Calculated properties

Q: What does RPBE give for Sn substituting for Ge (site 2 of 9) in Si3Ge9N16 (P1) (1 in 9)?
A: The calculated largest energy gap near the Fermi level is 2.500 eV and the calculated HOMO-LUMO gap is 2.500 eV.

Task: estimate the MS2 result for Ga3PAs2 (P3m1).
Answer: calculated largest energy gap near the Fermi level 0.928 eV and calculated HOMO-LUMO gap 0.928 eV

Task: estimate the HSE06@PBE result for the point defect In_Sn in SnF2 (P4_12_12) (sublattice concentration 1/8).
Answer: calculated largest energy gap near the Fermi level 1.565 eV, calculated HOMO-LUMO gap 1.327 eV, total spin moment ms of the cell 1 Bohr magnetons and maximum spin magnetic moment on a single atom 0.290 Bohr magnetons

Task: estimate the r2SCAN+rVV10 result for the point defect Li_Zn in Mg3ZnO4 (Pm-3m) (sublattice concentration 1/8).
Answer: calculated largest energy gap near the Fermi level 3.546 eV and calculated HOMO-LUMO gap 0.000 eV

Q: What does r²SCAN give for the point defect Bi_Cd in Mg2CdZnO4 (Amm2) (sublattice concentration 1/4)?
A: The calculated largest energy gap near the Fermi level is 2.200 eV and the calculated HOMO-LUMO gap is 0.000 eV.

Task: estimate the HSE06@PBE result for the point defect Si_B in calcite-type AlBO3 (sublattice concentration 1/8).
Answer: calculated largest energy gap near the Fermi level 4.976 eV, calculated HOMO-LUMO gap 2.307 eV, total spin moment ms of the cell 1 Bohr magnetons and maximum spin magnetic moment on a single atom 0.324 Bohr magnetons

Q: What does MS2 give for Cs2LiGaH4F2 (C2/m)?
A: The calculated largest energy gap near the Fermi level is 3.166 eV and the calculated HOMO-LUMO gap is 3.166 eV.

Task: estimate the GGA-PBE result for the point defect B_Si (site 2 of 4) in SiO2 (P1) (sublattice concentration 1/8).
Answer: calculated largest energy gap near the Fermi level 5.458 eV and calculated HOMO-LUMO gap 0.050 eV
In experiments on undoped SiO2 (α-quartz, P3121), the band gap is 8.9 eV.